[ωB97X-D3(BJ)] gas-phase formation of Nb(SiHCl2)Br4 and HBr from NbBr5 and SiH2Cl2 by silylation: bond length r(Nb–Br) (reactant 1, reacting bond) = 2.45 Å, MBO of the reacting Nb–Br bond in reactant 1 = 1.16, Nb Hirshfeld charge (first reactant) = 0.61 e, bond distance d(H–Si) (reactant 2, reacting bond) = 1.47 Å, MBO of the reacting H–Si bond in reactant 2 = 0.94
[RPBE//r2SCAN+rVV10] hydroxylated α-Al2O3(0001), with 5.1 terminal OH and 5.1 bridging OH per nm², reaction O-H* + ZrCl4 → O-ZrCl3* + HCl (first ligand exchange), A_cell = 1.37 nm² (remark: r2SCAN+rVV10 missed its lab check on barriers): ΔETS (vs. separated reactants) = 1.54 eV, reverse barrier from the adsorbed products = 0.42 eV
[HSE06+D3(BJ)] O vacancy near the interface of amorphous Al2O3 on monolayer MoS2, distance to interface 2 = 6.3 Å, in a-Al2O3, Al coordination number 3 (remark: one site in one model): integrated spin density in charge state +1 = 1 Bohr magnetons, shortest Al–Al internuclear distance across the vacancy with defect charge q = +1 = 2.95 Å, peak single-atom spin from Hirshfeld population analysis, on Al, in the +1 charge state = 0.37 Bohr magnetons
[r2SCAN+rVV10] CdF2(111), reaction Cd* + F* + H(Me2amd)(g) → Cd(Me2amd)* + HF(g) (Me2amd = N,N'-dimethylacetamidinate) at a top Cd atom (originally bonded to 7 F), 1.50 nm² cell (remark: not checked against measurements; a state may be metastable): ΔE_uptake of the ligand = 0.15 eV
[HSE06 on r2SCAN geometries] single interstitial Co atom in a-SrTiO3, charge q = +1, EF − E_VBM = Eg/2, mean of the per-cell minimum-energy sites (remark: not checked against measurements; a learned potential made the glass): solution energy relative to a free Co atom = -3.29 eV
[DD-PBE0 on HSE06 geometries] zircon-type hafnium orthosilicate, fluorine–hydrogen complex (F(O)–H(i)), charge -1, spin 1/2, about C1 symmetry, nucleus: Si with 4 O at 1.62 to 1.63 Å, 2.98 Å from the atom with the most spin (remark: this charge is never the stable one; the isotropic part lacks core polarization): isotropic hyperfine constant a(²⁹Si) = -8.26 MHz, anisotropic part b of the silicon-29 hyperfine interaction (where A∥ = a + 2b) = -0.37 MHz
[CCSD(T)//ωB97X-D3(BJ)] gaseous Se(NH2)(NHtBu), name: amido(tert-butylamido)selenium (remark: not checked against measurements; the ion is at best metastable): AIE = 7.49 eV, adiabatic electron affinity Eea = -0.13 eV, vertical detachment energy of the anion = 1.25 eV
[r2SCAN ΔSCF] amorphous phase of In-Ga-Zn-O with 2:1:2 cation stoichiometry, O atom (neighbours Zn at 1.88 Å (which has 4 O), Zn at 1.88 Å (4 O), In at 2.03 Å (5 O); 2.48 Å from the defect) at interstitial H (charge -1; as H on metal; nearest metals In at 1.8 Å, In at 2.0 Å, Zn at 2.4 Å, Zn at 2.7 Å and In at 3.2 Å) (remark: not checked against measurements; a learned potential made the glass; usually not the lowest form at this charge; without the cell's charged background, about 0.2 eV higher per unit of positive charge): XPS chemical shift ΔEb of the O 1s level relative to its mean in the defect-free film = -0.75 eV